crystal & system & method & remark & result \\
\hline
(Ca, Zr)-codoped w-AlN with Ca on 16.7% and Zr on 16.7% of cation sites & no applied stress, one quasirandom Al$_{32}$Ca$_8$Zr$_8$N$_{48}$ supercell, lowest-energy route found for polarity inversion of 48 f.u., path unconstrained & r2SCAN+rVV10 & - & transition-state volume per cation 24.90 Å^3; c/a ratio at the saddle point 1.603; calculated bandgap (at the transition state) 2.30 eV \\
cation-codoped polar orthorhombic Hf$_{0.5}$Zr$_{0.5}$O$_2$ containing Y (6.25% of cation sites) and Ta (6.25% of cation sites) & zero stress, single Hf$_{14}$Zr$_{14}$Y$_2$Ta$_2$O$_{64}$ SQS cell, homogeneous polarization switching with polar and spacer layers interchanged & r2SCAN+rVV10 & another path to the same state is lower & transition-state volume per cation 35.96 Å^3; calculated bandgap (at the transition state) 4.66 eV \\
antipolar orthorhombic (Pbca) Hf$_{0.5}$Zr$_{0.5}$O$_2$ doped with 18.8 cat.% Sb, charge-compensated by oxygen vacancies on 4.69% of the O sites & fully relaxed, single Hf$_{13}$Zr$_{13}$Sb$_6$O$_{61}$ SQS & r2SCAN+rVV10 & the antipolar phase is strongly distorted & volume per cation 34.31 Å^3 \\
wurtzite-type GaN & (0001) film, 0% epitaxial strain & r2SCAN+rVV10 & - & volume per cation 22.61 Å^3; c/a 1.629; u$_{avg}$ (wurtzite internal parameter) 0.3767; mean in-plane stress (tensile positive) 0.0 GPa \\
wurtzite GaN containing 16.7 at.% yttrium relative to total cations & (0001) growth plane, +3% biaxial strain, disorder represented by a single quasi-random Ga$_{40}$Y$_8$N$_{48}$ supercell & r2SCAN+rVV10 & - & volume per cation 25.38 Å^3; c/a 1.514; u$_{avg}$ (wurtzite internal parameter) 0.3932; mean in-plane stress (tensile positive) 9.1 GPa \\
cerium-doped tetragonal-phase ZrO$_2$ (P42/nmc), doping level 37.5% of cation sites & fully relaxed, single Zr$_{20}$Ce$_{12}$O$_{64}$ SQS & r2SCAN+rVV10 & - & volume per cation 35.99 Å^3 \\
HfO$_2$ in the tetragonal P42/nmc structure with Ba replacing 3.12% of the cations, charge-balanced by vacancies on 1.56% of the O sites & epitaxially strained to the (111) plane of the polar phase at -2% biaxial strain, in its own lowest-energy orientation, single Hf$_{31}$BaO$_{63}$ SQS & r2SCAN+rVV10 & the tetragonal cell is distorted, and is tetragonal only on average & volume per cation 33.02 Å^3; mean in-plane stress (tensile positive) -4.7 GPa \\
Ga$_{0.75}$Sc$_{0.25}$N:Y (8.33 cat%), layered hexagonal structure with the layers fixed flat & fully relaxed, single Ga$_{32}$Sc$_{12}$Y$_4$N$_{48}$ SQS & r2SCAN+rVV10 & - & volume per cation 24.07 Å^3; c/a 1.326 \\
wurtzite Zn0.67Mg0.33O with Hf on 4.17% of the cation sites and compensating vacancies on 4.17% of the cation sites & stress-free, one quasi-random Zn28Mg16Hf2O48 cell & r2SCAN+rVV10 & - & volume per cation 23.38 Å^3; c/a 1.512; u$_{avg}$ (wurtzite internal parameter) 0.4107 \\
rocksalt-structured Al$_{0.75}$Sc$_{0.25}$N with substitutional Y at a cation fraction of 12.5% & fully relaxed, single Al$_{30}$Sc$_{12}$Y$_6$N$_{48}$ SQS & r2SCAN+rVV10 & - & volume per cation 20.00 Å^3 \\
layered hexagonal (held flat) GaN with In on 33.3% of the cation sites & clamped to the wurtzite phase's (0001) plane at -3% biaxial strain, one quasi-random Ga32In16N48 cell & r2SCAN+rVV10 & - & volume per cation 26.79 Å^3; c/a 1.894; mean in-plane stress (tensile positive) -11.9 GPa \\
wurtzite AlN containing 16.7 at.% boron relative to total cations & +2% biaxially strained (0001) film, disorder represented by a single Al$_{40}$B$_8$N$_{48}$ SQS, concerted polarization flip through the flat-layered hexagonal structure & r2SCAN+rVV10 & - & transition-state volume per cation 18.83 Å^3; c/a ratio at the saddle point 1.490; calculated bandgap (at the transition state) 3.61 eV \\
polar orthorhombic (Pca21) ZrO$_2$ with Si on 6.25% of the cation sites & (111) growth plane, -1% biaxial strain, disorder represented by a single quasi-random Zr$_{30}$Si$_2$O$_{64}$ supercell & r2SCAN+rVV10 & - & volume per cation 33.48 Å^3; average anion off-centring along the polar direction, relative to the fluorite sites 0.220 Å; mean in-plane stress (tensile positive) -3.9 GPa \\
Ca-substituted polar orthorhombic Hf$_{0.5}$Zr$_{0.5}$O$_2$ with Ca on 3.12% of cation sites and 1.56% of the O sites vacant to compensate it & (001) growth plane, -2% biaxial strain, disorder represented by a single quasi-random Zr$_{16}$Hf$_{15}$CaO$_{63}$ supercell & r2SCAN+rVV10 & - & volume per cation 32.79 Å^3; average anion off-centring along the polar direction, relative to the fluorite sites 0.288 Å; mean in-plane stress (tensile positive) -9.8 GPa \\
wurtzite GaN with Zn on 12.5% of the cation sites and Sn on 12.5% of the cation sites & stress-free, one quasi-random Ga36Zn6Sn6N48 cell & r2SCAN+rVV10 & - & volume per cation 23.66 Å^3; c/a 1.625; u$_{avg}$ (wurtzite internal parameter) 0.3776 \\
polar Pca2₁ phase of HfO$_2$ with 3.12 cat.% Y and F on 1.56% of anion sites & fully relaxed, single Hf$_{31}$YO$_{63}$F SQS & r2SCAN+rVV10 & - & volume per cation 33.31 Å^3; average anion off-centring along the polar direction, relative to the fluorite sites 0.284 Å \\